DFT results

Bi$_{2}$PdCa$_{6}$ (space group P-62m), (10-10)-oriented surface, thickness t = 21.7 Å
functional: BEEF-vdW
remark: doubtful: it includes the strain energy of another functional's geometry
γ$_{surf}$: 0.52 J m⁻²

ZnNiBe$_{6}$ (space group R-3m), (11-20)-oriented surface, thickness t = 7.3 Å
functional: r²SCAN+rVV10
γ$_{surf}$: 1.96 J m⁻²

ordered Ag$_{2}$Te$_{0.5}$Se$_{2.5}$ (space group I4/m), (110)-oriented surface, thickness t = 12.3 Å
functional: r²SCAN+SOC
remark: doubtful: it includes the strain energy of another functional's geometry
γ$_{surf}$: 0.41 J m⁻²

CoPdNi (space group C2/m), (001) surface, 10.1 Å film
functional: r²SCAN
γ$_{surf}$: 1.87 J m⁻²

ordered Cs$_{0.5}$Li$_{0.5}$Cl (space group P4/nmm), (100)-oriented surface, thickness t = 12.1 Å
functional: HISS
remark: doubtful: it includes the strain energy of another functional's geometry
γ$_{surf}$: 0.20 J m⁻²

Ga$_{2}$V$_{6}$C (space group I4/mmm), (101)-oriented surface, thickness t = 17.6 Å
functional: r²SCAN
γ$_{surf}$: 2.45 J m⁻²

TaNi (space group P4/nmm), (001) surface, 5.8 Å film
functional: EAM (force field)
γ$_{surf}$: 2.95 J m⁻²

AuNi$_{2}$La$_{2}$ (space group Cmmm), (100)-oriented surface, thickness t = 7.8 Å
functional: MACE-MPA-0 (machine-learned potential)
γ$_{surf}$: 0.98 J m⁻²

InCu$_{2}$Ba (space group R-3m), (11-20)-oriented surface, thickness t = 4.5 Å
functional: HISS+SOC
remark: doubtful: it includes the strain energy of another functional's geometry
γ$_{surf}$: 0.74 J m⁻²

MoW$_{2}$Ta$_{3}$ (space group Cmmm), (010)-oriented surface, thickness t = 20.3 Å
functional: EAM (force field)
γ$_{surf}$: 2.14 J m⁻²

Rb2HgGeSe4 (space group I-4), (100) surface, 3.9 Å film
functional: HSE
γ$_{surf}$: 0.19 J m⁻²

RbKCdO2 (space group I4mm), (110) surface, 11.3 Å film
functional: MACE-MPA-0 (machine-learned potential)
γ$_{surf}$: 0.16 J m⁻²

orthorhombic gadolinium manganite, (100)-oriented surface, thickness t = 11.1 Å
functional: GGA-PBEsol
remark: not the ground state
γ$_{surf}$: 1.06 J m⁻²

Ti$_{2}$WSiC$_{4}$ (space group P3m1), (11-20)-oriented surface, thickness t = 4.8 Å
functional: GGA-PBEsol
γ$_{surf}$: 2.04 J m⁻²

CoZrHfSi$_{2}$ (space group I-4m2), (100)-oriented surface, thickness t = 5.7 Å
functional: HSE
remark: doubtful: it includes the strain energy of another functional's geometry
γ$_{surf}$: 1.75 J m⁻²

RuBa$_{3}$N$_{3}$ (space group P6$_{3}$/m), (0001)-oriented surface, thickness t = 8.2 Å
functional: LDA
remark: doubtful: it includes the strain energy of another functional's geometry
γ$_{surf}$: 0.80 J m⁻²

Zn$_{2}$AuMg (space group I4/mmm), (100)-oriented surface, thickness t = 6.0 Å
functional: vdW-DF2
remark: doubtful: it includes the strain energy of another functional's geometry
γ$_{surf}$: 0.80 J m⁻²

GaTaO4 (space group Pna21), (010) surface, 4.6 Å film
functional: GGA-PBEsol
γ$_{surf}$: 1.64 J m⁻²

ZnCu$_{2}$Au (space group Pmmm), (110)-oriented surface, thickness t = 8.7 Å
functional: GGA-PBEsol
γ$_{surf}$: 1.21 J m⁻²

Al$_{4}$RhIr (space group C2/m), (010)-oriented surface, thickness t = 7.1 Å
functional: optB88-vdW
remark: doubtful: it includes the strain energy of another functional's geometry
γ$_{surf}$: 2.11 J m⁻²

ZnCu$_{5}$Au$_{4}$ (space group C2/m), (010)-oriented surface, thickness t = 5.8 Å
functional: r²SCAN
γ$_{surf}$: 1.33 J m⁻²

AlYN$_{2}$ (space group Pna2$_{1}$), (010)-oriented surface, thickness t = 3.5 Å
functional: r²SCAN+D3(BJ)-ATM
γ$_{surf}$: 1.51 J m⁻²

Zr$_{7}$Sc (space group Immm), (100)-oriented surface, thickness t = 7.8 Å
functional: PET-OMAD-S (machine-learned potential)
γ$_{surf}$: 1.79 J m⁻²

RbSbTe2 (space group R3m), (11-20) surface, 6.7 Å film
functional: HISS
remark: doubtful: it includes the strain energy of another functional's geometry
γ$_{surf}$: 0.27 J m⁻²

Al$_{2}$Ga$_{3}$Y (space group P-3m1), (11-20)-oriented surface, thickness t = 11.3 Å
functional: r²SCAN
γ$_{surf}$: 1.03 J m⁻²

InNaFr$_{2}$F$_{6}$ (space group Fm-3m), (110)-oriented surface, thickness t = 12.7 Å
functional: GGA-PBEsol
γ$_{surf}$: 0.33 J m⁻²

IrCo3 (space group P-6m2), (11-20) surface, 3.9 Å film
functional: r²SCAN
remark: doubtful: it includes the strain energy of another functional's geometry
γ$_{surf}$: 2.62 J m⁻²

ruthenium diboride (space group Pmmn), (100)-oriented surface, thickness t = 14.3 Å
functional: GGA-PBEsol
γ$_{surf}$: 2.90 J m⁻²

YScIr (space group P-62m), (10-10) surface, 18.3 Å film
functional: r²SCAN
γ$_{surf}$: 1.20 J m⁻²

MgLu2Ge2 (space group P4/mbm), (100) surface, 14.1 Å film
functional: r²SCAN
γ$_{surf}$: 1.52 J m⁻²

Al$_{3}$Sc$_{5}$ (space group I4/mmm), (100)-oriented surface, thickness t = 10.9 Å
functional: GGA-PBEsol
γ$_{surf}$: 1.38 J m⁻²

ZnHf$_{2}$C (space group P6$_{3}$/mmc), (10-10)-oriented surface, thickness t = 14.0 Å
functional: PET-MAD-S 1.6 (machine-learned potential)
γ$_{surf}$: 2.44 J m⁻²